AgCrTe2 in R-3m, (11-20) surface, 5.9 Å film by PBEsol+DMFT → largest lasting magnetic moment of any d shell in the paramagnetic regime 3.923 Bohr magnetons, largest unscreened (instantaneous) d-shell local moment 4.068 Bohr magnetons
HfTaAl4 in F-43m, neutral point defect v_Hf, 48-atom simulation cell, with respect to the elemental phases by rSCAN (remark: doubtful: it includes the strain energy of another functional's geometry) → E_form 2.71 eV